First-principles data

Q: What does PBEsol+D3+SOC give for rhombohedral BAlPSb in No. 160?
A: The mean electron mass is 0.32 m_e.

Task: estimate the optB88-vdW result for hexagonal Zn2HgS3 in No. 186.
Answer: mean electron mass 0.10 m_e

Task: estimate the PBEsol result for LiScAuGa in F-43m.
Answer: mean electron mass 0.89 m_e

Task: estimate the PBEsol result for rhombohedral NbAg3S3Se in No. 160 (remark: doubtful).
Answer: mean electron mass 1.29 m_e

Task: estimate the r2SCAN result for orthorhombic ordered TlAuSe0.5Te0.25S0.25 in No. 44.
Answer: mean electron mass 0.34 m_e

Task: estimate the GLLB-SC result for Sr3STe2 in P-3m1.
Answer: mean electron mass 0.40 m_e

Q: What does mTASK give for tetragonal Al6GaSb7 in No. 119?
A: The mean electron mass is 0.25 m_e.

Q: What does HLE17 give for ScTaN2O in Pmc21?
A: The mean electron mass is 0.86 m_e.

Task: estimate the PBEsol result for MgCd3S2Se2 in Fmm2.
Answer: mean electron mass 0.13 m_e

Q: What does GLLB-SC give for chalcopyrite ZnSiN2?
A: The mean electron mass is 0.33 m_e.

Task: estimate the GAM result for tetragonal ordered K0.5Li0.5GaS2 in No. 82.
Answer: mean electron mass 0.38 m_e

Q: What does MVS give for B12AsP in R3m?
A: The mean electron mass is 0.34 m_e.

Q: What does r2SCAN give for triclinic BiLa3Sc4O12 in No. 1 (remark: doubtful)?
A: The mean electron mass is 0.85 m_e.

Task: estimate the optB88-vdW result for monoclinic ordered Sr2SBr0.5Cl1.5 in No. 8.
Answer: mean electron mass 0.33 m_e

Task: estimate the r2SCAN result for monoclinic LuY2K3Te6 in No. 12 (remark: doubtful).
Answer: mean electron mass 0.50 m_e

Task: estimate the r²SCAN+SOC result for monoclinic ordered PtGeTe0.5S0.5 in No. 4.
Answer: mean electron mass 0.38 m_e

Q: What does LDA+U give for BeLiVO4 in I-4?
A: The mean electron mass is 3.63 m_e.

Task: estimate the PBEsol result for Zn2Cd2SeTe3 in C2.
Answer: mean electron mass 0.07 m_e

Task: estimate the PBEsol result for Ir4P4Te3S in R3.
Answer: mean electron mass 0.58 m_e

Task: estimate the r²SCAN+SOC result for orthorhombic AgLaBaS3 in No. 63.
Answer: mean electron mass 0.81 m_e

Q: What does HLE16 give for BaCa5Si2O2 in Imm2?
A: The mean electron mass is 0.29 m_e.

Task: estimate the PBEsol result for trigonal Zr2HfBa3O9 in No. 164.
Answer: mean electron mass 0.48 m_e

Task: estimate the PBEsol+D3(BJ)+SOC result for cubic SrCaSi in No. 216.
Answer: mean electron mass 0.47 m_e

Task: estimate the rev-vdW-DF2 result for HfSi2S6 in P-31m.
Answer: mean electron mass 0.52 m_e